Computed values

DFT-r2SCAN predicts that MgZn4SSe4 [R3m] has a lowest zone-centre optic mode frequency (negative when imaginary) of 35.37 cm-1, a ⟨ε_∞⟩ of 5.742, a directionally averaged long-wavelength refractive index of 2.396 and a signed birefringence (n_ε − n_ω) of -0.029.
DFT-r2SCAN gives TaIr5 intermetallic [C2/m] (on the lattice of TaPt5) a lowest zone-centre optic mode frequency (negative when imaginary) of 82.75 cm-1.
DFT-r2SCAN gives Pb4SnS4Se [R-3m] (+1% biaxial strain in the (0001) plane) a lowest zone-centre optic mode frequency (negative when imaginary) of -57.96 cm-1.
HSE06+D3(BJ) predicts that ZrP2O6F2 [P-3m1] (+3% biaxial strain in the (0001) plane, other dimensions held) has a lowest zone-centre optic mode frequency (negative when imaginary) of 79.12 cm-1.
DFT-PBEsol predicts that ZrPdIn intermetallic [P63/mmc] has a lowest zone-centre optic mode frequency (negative when imaginary) of 64.45 cm-1.
DFT-r2SCAN gives BaMoF6 [R-3] (remark: doubtful: the run may have ended in a false, metastable or unconverged electronic or spin state) a lowest zone-centre optic mode frequency (negative when imaginary) of -672.8 cm-1.
DFT-PBEsol gives the calcium bismuth tin oxide CaBi2SnO6 [R3] (+0.5% uniaxial strain along [11-20]) a lowest zone-centre optic mode frequency (negative when imaginary) of 74.35 cm-1, a ⟨ε_∞⟩ of 5.654 and a directionally averaged long-wavelength refractive index of 2.378.
DFT-r2SCAN gives Pt2AgAu intermetallic [P2/m] (-1% biaxial strain in the (001) plane) a lowest zone-centre optic mode frequency (negative when imaginary) of 63.11 cm-1.
DFT-r2SCAN predicts that the barium iron copper oxide Ba4FeCuO6 [C2/m] has a lowest zone-centre optic mode frequency (negative when imaginary) of 73.26 cm-1.
MACE-MPA-0 (machine-learned potential) predicts that AlLa2 intermetallic [P4/mmm] has a lowest zone-centre optic mode frequency (negative when imaginary) of 50.36 cm-1.
DFT-PBEsol gives gamma''-NbNi3 [I4/mmm] (-1% uniaxial strain along [001]) a lowest zone-centre optic mode frequency (negative when imaginary) of 187.2 cm-1.
DFT-PBEsol gives In2AlPSb2 [I-4m2] a lowest zone-centre optic mode frequency (negative when imaginary) of 46.17 cm-1, a directionally averaged lattice thermal conductivity κ_L at 300 K of 14.39 W/m·K, an in-plane (⊥ c) lattice thermal conductivity at 300 K of 16.30 W/m·K, a κ_L,c(300 K) of 10.56 W/m·K and a mean phonon thermal conductivity κ_ph at 300 K, excluding phonon-isotope scattering of 14.50 W/m·K.
vdW-DF-cx predicts that AlB2-type TaB2 [P6/mmm] (+2.4% biaxial strain in the (10-10) plane) has a lowest zone-centre optic mode frequency (negative when imaginary) of 341.8 cm-1.
SevenNet-l3i5 (machine-learned potential) gives BaPd2Ga [R-3m] a lowest zone-centre optic mode frequency (negative when imaginary) of 49.17 cm-1.
MACE-MPA-0 (machine-learned potential) predicts that CdZn3S3Te [P3m1] (at 0.5 GPa) has a lowest zone-centre optic mode frequency (negative when imaginary) of 33.02 cm-1.
PET-OMat-S (machine-learned potential) predicts that Ga2AlAsSb2 [I-4m2] has a lowest zone-centre optic mode frequency (negative when imaginary) of 29.66 cm-1.
DFT-r2SCAN gives ordered MgS0.2Se0.8 [I4/mmm] a lowest zone-centre optic mode frequency (negative when imaginary) of 68.47 cm-1.
HSE03 predicts that cubic TiC (+1.5% uniaxial strain along [001]) has a lowest zone-centre optic mode frequency (negative when imaginary) of 492.0 cm-1.
r²SCAN+rVV10 gives the mercury fluoride HgF2 [P3m1] a lowest zone-centre optic mode frequency (negative when imaginary) of 35.59 cm-1.
DFT-r2SCAN predicts that Cu2Sb-type MnAlGe (-1% uniaxial strain along [001]) has a lowest zone-centre optic mode frequency (negative when imaginary) of 123.7 cm-1.
HSE06+D3(BJ) predicts that Pt3S2Se4 [P-3m1] (remark: doubtful: it relaxed to a cell whose proportions differ from the given one's by over 8%) has a lowest zone-centre optic mode frequency (negative when imaginary) of 40.92 cm-1.
PET-MAD-S 1.6 (machine-learned potential) gives HfZrCTe [P63mc] a lowest zone-centre optic mode frequency (negative when imaginary) of 68.90 cm-1.
DFT-PBEsol predicts that scheelite-type CaWO4 (+3% uniaxial strain along [001], other dimensions held) has a lowest zone-centre optic mode frequency (negative when imaginary) of 72.28 cm-1.
DFT-PBEsol predicts that Sc3IrIn2Al3 intermetallic [P-62m] has a lowest zone-centre optic mode frequency (negative when imaginary) of 100.3 cm-1, a phonon-limited in-plane resistivity ρ_ab at 300 K of 27.62 micro-ohm cm, a phonon-limited resistivity along the c axis at 300 K of 22.55 micro-ohm cm, an e-ph coupling constant of 0.201 and an electron MFP at 300 K of 9.565 nm.